formula, symmetry, case, method, remark, substitution energy E_sub [eV]
CuBSSe, I212121, "Si substituting for B, 1 in 10", GGA-PBEsol, -, 1.4
Ag3Zn2Al6, R-3m, "Sn-for-Al substitution (Sn_{Al}) (next to 9 Al and 3 Zn), 1 in 24", PET-OMat-S (machine-learned potential), -, 0.8
Mg4Pd3In, P4/mmm, "Al-for-Mg substitution (Al_{Mg}), 1 in 16", TM, doubtful: it includes the strain energy of another functional's geometry, -0.3
Sc6PdSi2, P31m, "Bi-for-Si substitution (Bi_{Si}), 1 in 6", HSE06 hybrid DFT, "doubtful: the cells may differ in a second way, such as a distortion that only some of them made, so their differences needn't come from the stated change", -0.2
AuAg2GeSe4, I-4, "Sb substituting for Ag (site 2 of 2), 1 in 8", optB88-vdW, doubtful: it includes the strain energy of another functional's geometry, -0.4
Co-åkermanite (Ca2CoSi2O7), -, "Y-for-Ca substitution (Y_{Ca}), 1 in 8", r2SCAN meta-GGA, -, 0.6
willemite-type Zn2GeO4, -, "Sb-for-Ge substitution (Sb_{Ge}), 1 in 6", r²SCAN+D3(BJ)-ATM, -, 2.9
Cd4Zn2S3Te3, P1, "Au substituting for Cd (site 3 of 4), 1 in 8", HSE06 hybrid DFT, -, 2.3
Nb2WAlC2, P63mc, "Sn substituting for Al, 1 in 8", HSE06 hybrid DFT, -, 1.0
HfTi3C2N2, P4/mmm, "Sn substituting for Ti (next to 4 C and 2 N), 1 in 12", GGA-PBEsol, -, 6.0
TiPdTe4, P-3m1, "Pb-for-Ti substitution (Pb_{Ti}), 1 in 4", vdW-DF2, doubtful: it includes the strain energy of another functional's geometry, 1.9
LiZrPdIn, F-43m, "Cd-for-In substitution (Cd_{In}), 1 in 8", PET-OMat-S+D3(BJ) (machine-learned potential), -, 0.7
Ti2NbMn3, P4/mmm, "Ta-for-Ti substitution (Ta_{Ti}), 1 in 8", MACE-MPA-0 (machine-learned potential), -, -0.1
SnF3, Fm-3m, "Pb substituting for Sn (site 2 of 2), 1 in 8", r2SCAN meta-GGA, doubtful: it includes the strain energy of another functional's geometry, -0.8
La3BiSe2, P-3m1, "Te-for-Se substitution (Te_{Se}), 1 in 8", GGA-PBEsol, -, 0.9
CuCoNiO4, Imma, "Cl-for-O substitution (Cl_{O}) (next to 1 Co, 1 Cu and 2 Ni), 1 in 16", vdW-DF-cx, doubtful: it includes the strain energy of another functional's geometry, 2.1
WNi9Sn2, P4/mmm, "Zn-for-Sn substitution (Zn_{Sn}), 1 in 8", BEEF-vdW, doubtful: it includes the strain energy of another functional's geometry, -0.3
LiBa2AgP2, P-6m2, "Pd-for-Li substitution (Pd_{Li}), 1 in 4", r2SCAN meta-GGA, -, 0.6
MnCo3Ga4, P4/mmm, "Fe-for-Co substitution (Fe_{Co}) (8-fold site), 1 in 12", r2SCAN meta-GGA, doubtful, 0.6
Ir2Si, Pnma, "Au-for-Si substitution (Au_{Si}), 1 in 8", GGA-PBEsol, -, 3.8
AgAlO2, Pna21, "Ta-for-Ag substitution (Ta_{Ag}), 1 in 8", r2SCAN meta-GGA, doubtful: it includes the strain energy of another functional's geometry, 1.1
La8Sn5P, I-4, "Sb-for-Sn substitution (Sb_{Sn}) (site 1 of 2), 1 in 10", GGA-PBEsol, -, -0.9
alpha-P3N5, C2/c, "O substituting for N (site 2 of 3), 1 in 20", MACE-MPA-0 (machine-learned potential), -, -1.9
ThFe2Ge2, I4/mmm, "Bi-for-Ge substitution (Bi_{Ge}), 1 in 10", PET-MAD-S 1.6 (machine-learned potential), -, 2.0